Computed values

- Mg2ZnO3 (Cmcm), (010) surface: r2SCAN IP 4.51 eV
- RbBa2PCl2 (P-3m1, trigonal): HSE06 calculated electronic band gap 2.11 eV
- Ti3(BO3)4 (R-3, rhombohedral): HSE06 calculated minimum direct energy gap 3.75 eV
- Ba8Y4Cu12O25 (Pmmm, orthorhombic), O_i defect: r2SCAN E_bind (single O interstitial) 1.05 eV, relaxation volume of one O interstitial 0.3 Å³, change in total magnetization of the cell upon insertion of one O atom 0.00 Bohr magnetons, abs(ΔV) for one added O atom 0.3 Å³
- Be3(PO4)2 (C2/c): HSE06 calculated electronic band gap 8.60 eV
- Cs2CaF4 (I4/mmm, tetragonal): r2SCAN density ρ 4.23 g cm⁻³, energy relative to competing phases -2 meV/atom, atomization energy per atom 4.49 eV per atom
- Ca3Sc8In3S16 (P63/mmc, hexagonal), (10-11) facet: r2SCAN+rVV10 surface energy γ 0.78 J/m²
- PbY8Ta3O21 (C2, monoclinic): r2SCANh calculated band-gap energy (incl. SOC) 1.68 eV, density ρ 6.77 g cm⁻³, energy relative to competing phases 19 meV/atom